{"compound": "a-Al2O3 (7.2 OH/nm²)", "system": "reaction C10H23OSi* + H2 → C10H24OSi + H* at a full inhibitor layer of (dimethylamino)dimethyl(octyl)silane (bound by SiMe2(nOct)(NMe2) + H* → SiC10H23* + C2H7N; 2.7 per nm²), 1.11 nm² of surface per supercell", "method": "ωB97M-V//r²SCAN+rVV10", "remark": "r2SCAN+rVV10 missed its lab check on layers' densities and losses; crowded by its periodic images; includes a surface proton's move; one patch of a glass that a learned potential made; the slab has a lower form", "activation energy from the adsorbed state [eV]": 1.94}
{"compound": "a-SiO2 (4.1 OH/nm²)", "system": "reaction O-H* + MoO2Cl2 → O-MoO2Cl* + HCl at a full inhibitor layer of (dimethylamino)dimethyl(octyl)silane (bound by SiMe2(nOct)(NMe2) + H* → SiC10H23* + C2H7N; 2.8 per nm²), 1.45 nm² of surface per supercell", "method": "HSE06-D3(BJ)//r²SCAN+rVV10", "remark": "not checked against measurements; an unconfirmed saddle; one patch of a glass that a learned potential made; the slab has a lower form", "apparent barrier (transition state vs. separated reactants) [eV]": 1.42, "activation energy from the adsorbed state [eV]": 2.22}
{"compound": "amorphous Si3N4, surface groups: 4.3 NH2/nm² + 4.3 NH/nm²", "system": "reaction N-H* + Hf(NMe2)4 → N-Hf(NMe2)3* + HNMe2 (Hf(NMe2)4 = tetrakis(dimethylamido)hafnium) at a full inhibitor layer of pinacolborane (bound by HBpin + H* → BC6H12O2* + H2; 1.7 per nm²), at a gas pressure of 10 Pa, in a 1.16 nm² simulation cell", "method": "transition-state theory on optB88-vdW//r²SCAN+rVV10", "remark": "not checked against measurements; its edge-sharing tetrahedra may be unusually reactive; one patch of a glass that a learned potential made; the slab has a lower form; with estimated vibrations", "base-10 logarithm of the per-site net rate in s⁻¹ at 150 °C, assuming no competing reactions": -13.3, "base-10 logarithm of the per-site net rate in s⁻¹ at 250 °C, assuming no competing reactions": -12.4, "base-10 logarithm of the per-site net rate in s⁻¹ at 350 °C, assuming no competing reactions": -11.7}
{"compound": "pristine (100) surface of TiN", "system": "reaction Mo(MeCp)(CO)2(NO) → O* + C8H7MoNO2* (Mo(MeCp)(CO)2(NO) = dicarbonyl(methylcyclopentadienyl)(nitrosyl)molybdenum) at a full inhibitor layer of aniline (bound by aniline → C6H6N* + ½ H2; 4.5 per nm²), less one molecule per cell,, 1.78 nm² of surface per supercell", "method": "rev-vdW-DF2//r²SCAN+rVV10", "remark": "not checked against measurements; the top may be a constrained point on the way into the layer", "apparent barrier (transition state vs. separated reactants) [eV]": 0.01, "ΔE‡ shift of the TS level by the inhibitor (inhibited − uninhibited, best site on each) [eV]": 1.77}
{"compound": "(2×1) oxygen-covered W(110) surface (½ ML in threefold sites)", "system": "reaction RuCp2 → C10H9Ru* + H* (by C-H scission, with the H going to the surface's O; RuCp2 = bis(cyclopentadienyl)ruthenium), at a gas pressure of 10 Pa, in a 1.13 nm² simulation cell", "method": "transition-state theory on optB88-vdW//r²SCAN+rVV10", "remark": "r2SCAN+rVV10 missed its lab check on sticking probabilities; the product can fall back, so it assumes a further step that takes 1 s; with estimated vibrations", "base-10 logarithm of the per-site net rate in s⁻¹ at 150 °C, assuming no competing reactions": -8.8, "base-10 logarithm of the per-site net rate in s⁻¹ at 250 °C, assuming no competing reactions": -9.7, "base-10 logarithm of the per-site net rate in s⁻¹ at 350 °C, assuming no competing reactions": -10.2, "base-10 logarithm of the per-site net rate in s⁻¹ at 450 °C, assuming no competing reactions": -10.6}
{"compound": "clean (111) facet of Pt", "system": "reaction Hf(NMe2)4 → Hf(NMe2)3* + NMe2* (Hf(NMe2)4 = tetrakis(dimethylamido)hafnium) at a full inhibitor layer of pyridine (bound by pyridine → C5H4N* + ½ H2; 4.2 per nm²), at a gas pressure of 10 Pa, in a 1.67 nm² simulation cell", "method": "transition-state theory on rev-vdW-DF2//r²SCAN+rVV10", "remark": "not checked against measurements; from a constrained structure, not a true saddle; with estimated vibrations", "log10 of the rate constant from the adsorbed state in s⁻¹ at 250 °C": -25.3}
{"compound": "a-HfO2 (6.7 OH/nm²)", "system": "reaction O-H* + HfCpCl3 → O-Hf(C5H5)Cl2* + HCl (HfCpCl3 = trichloro(cyclopentadienyl)hafnium) at a full inhibitor layer of aniline (bound by aniline + OH* → C6H6N* + H2O; 4.2 per nm²), less one molecule per cell,, 1.19 nm² of surface per supercell", "method": "optB88-vdW//r²SCAN+rVV10", "remark": "not checked against measurements; one patch of a glass that a learned potential made; other bonds change too", "ΔE_r for non-interacting reactants going to non-interacting products [eV]": 0.26}
{"compound": "bare tetragonal W2N(001), of the β-Mo2N type", "system": "reaction HfCl4 → HfCl3* + Cl*, 1.46 nm² cell", "method": "r²SCAN+rVV10", "remark": "not checked against measurements; a structure isn't fully relaxed; the slab has a lower form", "E(adsorbed products) − E(separated reactants) [eV]": -4.01}
{"compound": "clean (0001) facet of Ru", "system": "reaction C6H17N2Si* → CH2* + C5H15N2Si* at a full inhibitor layer of bis(dimethylamino)dimethylsilane (bound by SiMe2(NMe2)2 → SiC6H17N2* + ½ H2; 1.9 per nm²), 1.57 nm² of surface per supercell", "method": "rev-vdW-DF2//r²SCAN+rVV10", "remark": "r2SCAN+rVV10 missed its lab check on layers' densities and losses; the products may lie far above their lowest places", "ΔE_rxn to the adsorbed products [eV]": -0.31}
{"compound": "clean (111) facet of Cu", "system": "tricarbonyl(1,3-cyclohexadiene)ruthenium adsorbed on a full inhibitor layer of butanethiol (bound by BuSH → C4H9S* + ½ H2; 6.1 per nm²), less one molecule per cell,, 1.48 nm² of surface per supercell", "method": "r²SCAN+rVV10", "minimum molecule–inhibitor H–H distance [Å]": 2.29, "height of the precursor's Ru relative to the undisturbed layer's topmost non-H atom [Å]": 1.7, "Q_Bader(adsorbate) [e]": -0.01}
{"compound": "bare Mo(110)", "system": "triisobutylaluminium adsorbed on a full inhibitor layer of aniline (bound by aniline → C6H6N* + ½ H2; 2.6 per nm²), less one molecule per cell,, 1.54 nm² cell", "method": "r²SCAN+rVV10", "minimum interatomic distance between Al of the adsorbed molecule and Mo of the substrate surface [Å]": 2.98, "height of the precursor's Al relative to the undisturbed layer's topmost non-H atom [Å]": 0.4, "Q_Bader(adsorbate) [e]": -0.29}
{"compound": "a-TiO2 (4.1 OH/nm²)", "system": "reaction O-H* + Ru(dmpd)2 → O-Ru(dmpd)* + Hdmpd (Ru(dmpd)2 = bis(2,4-dimethylpentadienyl)ruthenium), at a gas pressure of 10 Pa, in a 1.46 nm² simulation cell", "method": "transition-state theory on r²SCAN+rVV10", "remark": "this method missed its lab check on sticking probabilities; an upper limit; one patch of a glass that a learned potential made", "base-10 logarithm of the per-site net rate in s⁻¹ at 150 °C, assuming no competing reactions": 2.0, "base-10 logarithm of the per-site net rate in s⁻¹ at 250 °C, assuming no competing reactions": 2.9, "base-10 logarithm of the per-site net rate in s⁻¹ at 350 °C, assuming no competing reactions": 2.4, "base-10 logarithm of the per-site net rate in s⁻¹ at 450 °C, assuming no competing reactions": 1.8}
{"compound": "bare TaN(100), cubic phase, distorted", "system": "reaction Mo(PhEt)2 → C16H19Mo* + H* (by C-H scission, on the surface's metal atoms; Mo(PhEt)2 = bis(ethylbenzene)molybdenum), 1.54 nm² of surface per supercell", "method": "rev-vdW-DF2//r²SCAN+rVV10", "remark": "not checked against measurements; a structure isn't fully relaxed; its electronic state is in doubt; the ideal slab's distortion is peculiar to this cell", "E(adsorbed products) − E(separated reactants) [eV]": -2.16}
{"compound": "pristine (110) surface of NiAl", "system": "reaction Hf(NMe2)4 → Hf(NMe2)3* + NMe2* (Hf(NMe2)4 = tetrakis(dimethylamido)hafnium) at a full inhibitor layer of butanethiol (bound by BuSH → C4H9S* + ½ H2; 6.5 per nm²), less one molecule per cell,, 0.92 nm² of surface per supercell", "method": "rev-vdW-DF2//r²SCAN+rVV10", "remark": "not checked against measurements; a product has no bond to the surface, and might desorb; a surface atom is drawn up, over an unknown barrier; includes a rearrangement of the surface; the inhibitors move aside, over an unknown barrier; the reference layer relaxed to a lower form", "E(adsorbed products) − E(separated reactants) [eV]": 1.39}
{"compound": "bare WC(0001), W-terminated", "system": "reaction MoO2Cl2 → MoO2Cl* + Cl* at a full inhibitor layer of aniline (bound by aniline → C6H6N* + ½ H2; 3.4 per nm²), less one molecule per cell,, 0.88 nm² of surface per supercell", "method": "r²SCAN+rVV10", "remark": "not checked against measurements; the layer has a lower form", "E(adsorbed products) − E(separated reactants) [eV]": -5.03}
{"compound": "hydroxylated (0001) surface of wurtzite ZnO with 5.6 bridging OH groups per nm²", "system": "reaction C6H6N* + H* → aniline at a full inhibitor layer of aniline (bound by aniline + OH* → C6H6N* + H2O; 4.9 per nm²), 1.44 nm² of surface per supercell", "method": "transition-state theory on rev-vdW-DF2//r²SCAN+rVV10", "remark": "r2SCAN+rVV10 missed its lab check on layers' densities and losses; the initial surface has a lower form; the polar slab has an unscreened field", "Arrhenius activation energy for the forward reaction (250 °C) [eV]": 1.54, "log10(k_f/s⁻¹) at 250 °C": -1.9}
{"compound": "pristine (100) surface of TiC", "system": "tetrakis(dimethylamido)hafnium adsorbed, 1.21 nm² of surface per supercell", "method": "optB88-vdW//r²SCAN+rVV10", "remark": "not checked against measurements", "adsorption energy for molecular (undissociated) adsorption, negative if favourable [eV]": -2.54}
{"compound": "NH2/H-terminated Si(100)-(2×1) (one of each per dimer, all NH2 on the same side of the dimer row)", "system": "MoOCl4 adsorbed, 1.18 nm² of surface per supercell", "method": "r²SCAN+rVV10", "remark": "not checked against measurements; an electron probably moves on adsorption", "adsorption energy for molecular (undissociated) adsorption, negative if favourable [eV]": -1.51}
{"compound": "Cu2O(100) bearing 5.6 bridging OH per nm², as a model of copper's native oxide, with the product of MoF6 reacting at O-H* to give O-MoF5* and HF", "system": "reaction MoF5* + H2 → MoHF4* + HF, 1.43 nm² of surface per supercell", "method": "rev-vdW-DF2//r²SCAN+rVV10", "remark": "not checked against measurements; the precursor's own reaction is doubtful", "E(adsorbed products) − E(separated reactants) [eV]": 1.06}
{"compound": "rutile SnO2(110) terminated by 4.7 terminal and 4.7 bridging OH groups per nm²", "system": "reaction O-[C3H9Si]* + Hf(NMe2)4 → O-Hf(NMe2)3* + [C3H9Si]NMe2 (Hf(NMe2)4 = tetrakis(dimethylamido)hafnium) at a full inhibitor layer of (dimethylamino)trimethylsilane (bound by SiMe3(NMe2) + H* → SiC3H9* + C2H7N; 2.3 per nm²), less one molecule per cell,, 1.29 nm² of surface per supercell", "method": "HSE06-D3(BJ)//r²SCAN+rVV10", "remark": "not checked against measurements; from a constrained structure, not a true saddle; other bonds change too; sensitive to the slab's thickness", "apparent barrier (transition state vs. separated reactants) [eV]": 2.02, "activation energy from the adsorbed state [eV]": 3.17}